DFT-LDA gives RuTiSr₂O₆ in I4/m (under biaxial strain of +2.4% in the (001) plane, other dimensions fixed) a net magnetization of 0.18 μ_B/atom.

PBE+U predicts that V₂CaSiO₆ in C2 has a net magnetization of 0.40 μ_B/atom.

rev-vdW-DF2 gives spinel Cr₃O₄ in Fd-3m (under an applied pressure of 8 GPa) a net magnetization of 0.29 μ_B/atom.

r2SCAN meta-GGA gives Fe₂BaC₂O₇ in Cmcm a net magnetization of 0.00 μ_B/atom.